Computed values

As2MgO10SnTi (space group P-1) / r²SCAN+rVV10 / mean atomic volume 12.5 Å³ per atom
Fe5Co3 (space group Im-3m) / r²SCAN / net magnetization 2.38 μB/atom
Bi2O7Sr2 (space group Imma), (100) surface, against: TiO2 / r²SCAN+rVV10 / ionization energy (IE) calculated with a semilocal XC functional 5.89 eV / electron affinity (semilocal DFT) 5.07 eV
Al2CaO6Si (space group C2) / r²SCAN / mean atomic volume 10.5 Å³ per atom
KScSe2 (space group R-3m) / r²SCAN / net magnetization 0.00 μB/atom
N20O7Zr24 (space group P-31m), (0001) surface / r²SCAN / surface energy per unit area 0.13 J/m2
CuNbRb2Te4 (space group Fddd) / DD-r²SCANH with spin-orbit coupling / bandgap difference (lowest direct − fundamental, DD-r2SCANH) 0.36 eV
MgAu14Ga (space group P4/mmm), (101) surface / RPBE / non-dissociative O2 adsorption energy with the RPBE functional -0.36 eV
H2MgO4Sn (space group Pm) / r²SCAN+rVV10 / net magnetization 0.00 μB/atom
In2Si2O7 (space group P21/c) / r²SCANh / theoretical minimum direct energy gap 4.60 eV / mass density 5.10 g/cc / energy relative to the most stable decomposition products -25 meV/atom; vs experiment: In2Si2O7 (C2/m): density 5112 kg/m³
GaGeMn (space group P4/nmm), (100) surface / r²SCAN / surface energy per unit area 1.04 J/m2
AlCuMg4P20Si10Zn4 (space group I-4) / r²SCAN / mean atomic volume 19.6 Å³ per atom